When the band of the Mo-O stretch of O bonded to Mo and Si (mixed with the Si-O stretch of O bonded to Mo and Si; one mode per cell) at the reacting site after the step O-H* + MoO2Cl2 → O-MoO2Cl* + HCl on Si₀.₅Ge₀.₅(100) with OH at each dimer's Si site and H at its Ge site, arranged on alternate sides of the dimer row (supercell cross-section 1.2 nm²) is calculated with GGA-PBEsol (remark: one random arrangement of the alloy; the product may have lower forms), the harmonic wavenumber is 863 cm-1.

We ran r²SCAN on Cu diffusion along the coincidence interface of Ru(0001) with Ti(0001) (CSL-type match of 16:13 surface cells, in-plane rotation 13.9°, Ti strain 2.2% and 2.2%) (remark: this method missed its lab check; an idealized interface; metastable, as the host can rebuild around the defect) and found that its migration barrier of the Cu interstitial or interstitialcy (along [2-1-10]) is 1.63 eV and its migration barrier of the Cu interstitial or interstitialcy (along [01-10]) is 1.63 eV.

We ran HSE06 ΔSCF on r2SCAN+rVV10 geometries on an N atom (in C6H18N3Zr; bonded to 2 C and Zr; one of 2 alike) of reacted Zr(NMe2)4 (split into C6H18FN3Zr (with F from the slab, on O and Si) and C2H6N (on Si)) on SiO₂(101) (α-cristobalite, 4.9 F nm⁻²) (surface concentration Γ = 0.61 nm⁻²) (remark: its lab check passed, but had no case like this; other products may be lower) and found that its core-level N 1s binding energy (from the vacuum level of the adsorbate-free surface, calibrated to one measured line) is 404.20 eV.

We ran r2SCAN molecular dynamics on the O PKA in hafnium oxide (192-atom monoclinic baddeleyite cell at 0 K, a < b < c setting, β = 99°, one event with 24.8 eV transferred to an atom bound to 3 Hf, knocked approximately 3° away from [001] and 69° away from a bonded neighbour, with the O atom 2.6 Å ahead lying 1.0 Å off the initial line of flight) (remark: may be off, as a trajectory didn't conserve energy well) and found that its distance of the struck atom from its site (at 28 fs) is 3.26 Å, its distance of the struck atom from its site (at 42.11 fs) is 4.13 Å, its distance of the struck atom from its site (at 63.14 fs) is 4.67 Å, its distance of the struck atom from its site (at 95 fs) is 4.31 Å, its distance of the struck atom from its site (at 141.18 fs) is 4.47 Å and its distance of the struck atom from its site (at 210.24 fs) is 4.16 Å.

When a Ga–O defect pair (Ga_Al–Oᵢ) in corundum (alumina) (charge +1, spin 1/2, about C1 symmetry, nucleus: Ga with 5 O at 1.82 to 2.07 Å, part of the defect, 2.5 Å from the atom with the most spin) is calculated with HSE, the quadrupole coupling eQVzz/h of ⁶⁹Ga is 23.5 MHz, the field-gradient asymmetry η is 0.42, the net spin on the atom (in its Voronoi cell) is -0.003 electrons, the net s spin on the atom (in its PAW sphere) is -0.001 electrons, the net p spin on the atom (in its PAW sphere) is -0.002 electrons and the net d spin on the atom (in its PAW sphere) is -0.001 electrons.

We ran HSE on a vacancy–vacancy defect pair (V_O–V_Y) in C-type yttrium oxide (charge 0, spin 1/2, on the Y site with 6 O at a mean 2.28 Å, about C1 symmetry, nucleus: O with 3 Y at 2.14 to 2.19 Å, 3.27 Å from the atom with the most spin) (remark: this charge is never the stable one) and found that its isotropic ¹⁷O hyperfine coupling a is -2.73 MHz, its axial ¹⁷O hyperfine coupling b (A∥ = a + 2b) is -3.15 MHz, its quadrupole coupling eQVzz/h of ¹⁷O is -1.40 MHz, its field-gradient asymmetry η is 0.78, its net spin on the atom (in its Voronoi cell) is 0.017 electrons and its net p spin on the atom (in its PAW sphere) is 0.016 electrons.

When a freestanding (010) thin film (t = 0.52 nm) of palladium monosilicide [Pnma, no. 62] (3-monolayer film, J ∥ [001], 300 K) is calculated with PBEsol on rescaled r2SCAN geometries (remark: not checked against measurements), the ballistic conductance per width is 3.56 G₀/nm, the ballistic conductance per cross-sectional area is 0.536 ×10¹⁵ S/m², the ratio to the bulk's ballistic conductance per area is 1.16 and the ratio to the bulk's conductivity (at the same constant relaxation time) is 0.786.

We ran r2SCAN-D4/SMD//B3LYP-D4 on the bond-cleaving attack of water, assisted by H₃PO₄, on the Si–O bond of the SiON cluster model SiF₃-OSi(NH₂)₃ in the aqueous phase (associative attack at 1 molar etchant, with 3 more water molecules included explicitly) (remark: this method missed its lab check; the change with temperature is unreliable; another of the molecules may react from a side branch more easily) and found that its log10 of the Eyring rate per bond in s⁻¹ (80 °C, 1 mol/L of etchant) is 7.3 and its log10 of the Eyring rate per bond in s⁻¹ (160 °C, 1 mol/L of etchant) is 8.1.